DFT results

[r2SCAN with HSE06's shift] glassy Ge–Te–S (17 at.% Ge, 30 at.% Te and 53 at.% S) (remark: a learned potential made the glass; this method failed a lab check: Tauc gap, between like materials): calculated Tauc-plot optical bandgap = 1.24 eV
[r2SCAN with HSE06's shift] glassy Ge–Se–S (36 at.% Ge, 57 at.% Se and 7 at.% S) (remark: a learned potential made the glass; this method failed a lab check: Tauc gap, between like materials): calculated Tauc-plot optical bandgap = 1.59 eV
[r2SCAN with HSE06's shift] glassy Ge–Si–As–Te (11 at.% Ge, 11 at.% Si, 30 at.% As and 48 at.% Te) (remark: a learned potential made the glass; this method failed a lab check: Tauc gap, between like materials): calculated Tauc-plot optical bandgap = 0.781 eV
[r2SCAN with HSE06's shift] glassy ZrYOx (Zr:Y = 55:45) (remark: a learned potential made the glass): calculated Tauc-plot optical bandgap = 5.11 eV, refractive index (633 nm) = 2.097
[r2SCAN with HSE06's shift] glassy Hf-Y-O-N (cation ratio Hf:Y = 87:13, N/(N+O) = 0.23) (remark: a learned potential made the glass): calculated Tauc-plot optical bandgap = 3.89 eV, refractive index (633 nm) = 2.245
[r2SCAN with HSE06's shift] amorphous Ge48S52 (remark: a learned potential made the glass; this method failed a lab check: Tauc gap, between like materials): calculated Tauc-plot optical bandgap = 1.02 eV
[r2SCAN with HSE06's shift] amorphous B70Li30 oxide (remark: a learned potential made the glass): calculated Tauc-plot optical bandgap = 7.28 eV, refractive index (633 nm) = 1.534
[r2SCAN with HSE06's shift] amorphous Sb31Ge6Se63 (remark: a learned potential made the glass; this method failed a lab check: Tauc gap, between like materials): calculated Tauc-plot optical bandgap = 1.45 eV
[r2SCAN with HSE06's shift] glassy titanium zirconium hafnium oxide (Ti0.5Zr0.32Hf0.18O2) (remark: a learned potential made the glass): calculated Tauc-plot optical bandgap = 4.26 eV, refractive index (633 nm) = 2.274
[r2SCAN with HSE06's shift] glassy SiPBYOx (Si:P:B:Y = 75:10:9:6) (remark: a learned potential made the glass): calculated Tauc-plot optical bandgap = 7.04 eV, refractive index (633 nm) = 1.509
[r2SCAN with HSE06's shift] glassy Si-Y-O-N (cation ratio Si:Y = 94:6, N/(N+O) = 0.48) (remark: a learned potential made the glass): calculated Tauc-plot optical bandgap = 4.96 eV, refractive index (633 nm) = 1.792
[r2SCAN with HSE06's shift] glassy TaHfSrLuOx (Ta:Hf:Sr:Lu = 66:18:11:5) (remark: a learned potential made the glass): calculated Tauc-plot optical bandgap = 4.81 eV, refractive index (633 nm) = 2.048
[r2SCAN with HSE06's shift] glassy GeAlTeOx (Ge:Al:Te = 29:21:50) (remark: a learned potential made the glass): calculated Tauc-plot optical bandgap = 4.11 eV, refractive index (633 nm) = 1.923
[r2SCAN with HSE06's shift] amorphous Bi53Ta38Ti9 oxide (remark: a learned potential made the glass): calculated Tauc-plot optical bandgap = 3.86 eV, refractive index (633 nm) = 2.302
[r2SCAN with HSE06's shift] glassy Ge–Te–Se–S (16 at.% Ge, 11 at.% Te, 29 at.% Se and 44 at.% S) (remark: a learned potential made the glass; this method failed a lab check: Tauc gap, between like materials): calculated Tauc-plot optical bandgap = 1.68 eV
[r2SCAN with HSE06's shift] amorphous Si69B31 oxide (remark: a learned potential made the glass): calculated Tauc-plot optical bandgap = 8.43 eV, refractive index (633 nm) = 1.465
[r2SCAN with HSE06's shift] glassy Ge–As–Sb–Se (26 at.% Ge, 17 at.% As, 13 at.% Sb and 44 at.% Se) (remark: a learned potential made the glass; this method failed a lab check: Tauc gap, between like materials): calculated Tauc-plot optical bandgap = 1.03 eV
[r2SCAN with HSE06's shift] glassy AlZrHfLaOx (Al:Zr:Hf:La = 65:23:6:6) (remark: a learned potential made the glass): calculated Tauc-plot optical bandgap = 5.57 eV, refractive index (633 nm) = 1.864
[r2SCAN with HSE06's shift] glassy Si–As–Se (19 at.% Si, 15 at.% As and 66 at.% Se) (remark: a learned potential made the glass; this method failed a lab check: Tauc gap, between like materials): calculated Tauc-plot optical bandgap = 1.92 eV
[r2SCAN with HSE06's shift] glassy Ge–As–Te (5 at.% Ge, 45 at.% As and 50 at.% Te) (remark: a learned potential made the glass; this method failed a lab check: Tauc gap, between like materials): calculated Tauc-plot optical bandgap = 0.742 eV
[r2SCAN with HSE06's shift] amorphous Si64Sr29Al7 oxide (remark: a learned potential made the glass): calculated Tauc-plot optical bandgap = 6.47 eV, refractive index (633 nm) = 1.575
[r2SCAN with HSE06's shift] amorphous Si66Sr24Al10 oxide (remark: a learned potential made the glass): calculated Tauc-plot optical bandgap = 6.66 eV, refractive index (633 nm) = 1.571
[r2SCAN with HSE06's shift] glassy SnMgInWOx (Sn:Mg:In:W = 58:20:16:6) (remark: a learned potential made the glass): calculated Tauc-plot optical bandgap = 2.95 eV, refractive index (633 nm) = 2.013
[r2SCAN with HSE06's shift] glassy Al-B-O-N (cation ratio Al:B = 61:39, N/(N+O) = 0.23) (remark: a learned potential made the glass): calculated Tauc-plot optical bandgap = 5.52 eV, refractive index (633 nm) = 1.707
[r2SCAN with HSE06's shift] amorphous Sn63Al27In10 oxide (remark: a learned potential made the glass): calculated Tauc-plot optical bandgap = 2.56 eV, refractive index (633 nm) = 1.990
[r2SCAN with HSE06's shift] glassy Ge–Sb–Te–Se (14 at.% Ge, 16 at.% Sb, 63 at.% Te and 7 at.% Se) (remark: a learned potential made the glass; this method failed a lab check: Tauc gap, between like materials): calculated Tauc-plot optical bandgap = 0.622 eV
[r2SCAN with HSE06's shift] glassy zirconium hafnium titanium oxide (Zr0.47Hf0.3Ti0.23O2) (remark: a learned potential made the glass): calculated Tauc-plot optical bandgap = 4.54 eV, refractive index (633 nm) = 2.195
[r2SCAN with HSE06's shift] amorphous Zr58Bi19Ti16Hf7 oxide (remark: a learned potential made the glass): calculated Tauc-plot optical bandgap = 4.11 eV, refractive index (633 nm) = 2.254
[r2SCAN with HSE06's shift] glassy (Hf0.92Zr0.08)O2 (remark: a learned potential made the glass): calculated Tauc-plot optical bandgap = 5.38 eV, refractive index (633 nm) = 2.109
[r2SCAN with HSE06's shift] glassy HfAlOx (Hf:Al = 61:39) (remark: a learned potential made the glass): calculated Tauc-plot optical bandgap = 5.65 eV, refractive index (633 nm) = 1.964
[r2SCAN with HSE06's shift] glassy Si–As–Se (48 at.% Si, 20 at.% As and 32 at.% Se) (remark: a learned potential made the glass; this method failed a lab check: Tauc gap, between like materials): calculated Tauc-plot optical bandgap = 1.91 eV
[r2SCAN with HSE06's shift] glassy ScHfZrOx (Sc:Hf:Zr = 36:34:30) (remark: a learned potential made the glass): calculated Tauc-plot optical bandgap = 5.27 eV, refractive index (633 nm) = 2.132